Computed values

ordered AlAs0.4Sb0.6 (R3m) | r2SCAN | electron band mass 0.13 m₀
Rb4HI2Cl (Cmmm) | MACE-MPA-0 (machine-learned potential) | incompressibility 11 GPa
Mg2La2Pd (I4/mmm) | r2SCAN | atomic volume 27 A^3/atom
Fe4Al3 (I4/mmm) | LDA (remark: doubtful: it includes the strain energy of another functional's geometry) | heat of formation -0.2 eV per atom